First-principles data

When tetragonal (P42/nmc) HfO2 with Al on 3.12% of the cation sites and V on 3.12% of the cation sites (stress-free, one quasi-random Hf30AlVO64 cell) is calculated with r²SCAN+rVV10 (remark: the tetragonal cell is distorted, and is tetragonal only on average), the average Z*_Born(Al) is 3.33 e, the average Z*_Born(Hf) is 5.26 e, the average Z*_Born(V) is 4.96 e and the average Z*_Born(O) is -2.59 e. When the initial uptake of tris(dimethylamino)silane after the inhibitor aniline (100 Pa; a layer with a one-molecule gap in each cell wherever it stays) on bare Ru(0001) versus amorphous SiO2 with 4.1 OH per nm² (precursor at 10 Pa) is calculated with transition-state theory on optB88-vdW//r²SCAN+rVV10 (no better than guessing on published processes) (remark: r2SCAN+rVV10 missed its lab check on sticking probabilities; first steps on ideal surfaces, not a film's selectivity; one patch of a glass that a learned potential made; the slab has a lower form; this approach missed its lab check on selectivity; uptake on Ru(0001) may be too high), the log10[uptake rate on Ru(0001) / uptake rate on SiO2] at 150 °C is 0.2, the log10[uptake rate on Ru(0001) / uptake rate on SiO2] at 250 °C is 1.2 and the log10[uptake rate on Ru(0001) / uptake rate on SiO2] at 350 °C is 2.2.